Computed values

Task: estimate the r²SCAN+rVV10 result for the reaction Ge-Se + CH3OH → Ge-OCH3 + H-Se of one molecule with one Ge-Se bond in amorphous phase of GeSe (at one 2.4 Å bond picked as typical, with the attacked Ge bonded to 2 Se and 2 Ge, and the leaving Se to 2 Ge at an angle of 96° to the bond, in the product) (remark: a learned potential made the glass; the search may have missed a lower form).
Answer: attacked-Ge Bader charge 0.82 e, Bader charge on the leaving Se atom -0.18 e, Bader effective charge of the O atom originating from the molecule -1.18 e and net Bader charge on the transferring H -0.07 e